compound; space group; case; method; remark; result
CoTe2; P-3m1, no. 164; r2SCAN structure; r2SCAN with spin–orbit coupling; without dispersion, so weakly bound layers or chains may lie too far apart; average Fermi velocity 5.87 ×10⁵ m/s
gaseous Zn(dmae)2; -; name: bis(2-dimethylaminoethoxo)zinc; PBE0-D3(BJ)//ωB97X-D3(BJ); "not checked against measurements; the ion is at best metastable; a dipole-bound anion wouldn't show in this basis"; adiabatic electron affinity EA_ad -0.44 eV
InGaZnO4; P2/m, no. 10; gallium-site rhenium (Re_Ga), Ga and Zn ordered in rows, charge +3, spin 1/2, about Cs symmetry, nucleus: O with 1 Re at 1.81 Å and 2 Zn at 2.11 to 2.12 Å, 1.81 Å from the atom with the most spin; PBEsol on HSE06 geometries; -; "¹⁷O Fermi contact term -4.05 MHz; oxygen-17 anisotropic hyperfine constant b, defined by A∥ = a + 2b -19.9 MHz; ¹⁷O quadrupole coupling constant 5.62 MHz; N↑ − N↓ in the atom's Voronoi cell 0.120 electrons"
the transition state of the gas-phase reaction Si(CH3)3(NHSi(CH3)3) + Si(OH)(OSiH3)3 → Si(CH3)3(OSi(OSiH3)3) + Si(CH3)3(NH2); -; "singlet path; second reactant: a molecular model of a lone silanol; surface modeled: silica"; ωB97X-D3(BJ); -; "breaking Si–N bond length 1.89 Å; MBO of the breaking Si–N bond 0.78; breaking H–O bond length 1.72 Å; MBO of the breaking H–O bond 0.10; forming Si–O bond length 2.29 Å; Mayer bond order of the forming Si-O bond 0.31"